{"formula": "In₃Ga₃Sn", "sg": "R-3", "xc": "DFT-r2SCAN", "quadrupole coupling size (Ga) [MHz]": 14.9, "highest NQR line (Ga) [MHz]": 7.65}
{"formula": "Rb₂SnSi₃O₉", "sg": "P6₃/m", "xc": "DFT-r2SCAN", "electron density of states mass [m_e]": 0.47, "effective density of conduction states at 300 K [per cm³]": 8e+18, "distance to the next conduction band [eV]": 1.58, "hole mass [m_e]": 3.2, "hole density of states mass [m_e]": 6.2, "effective density of valence states at 300 K [per cm³]": 3.9e+20}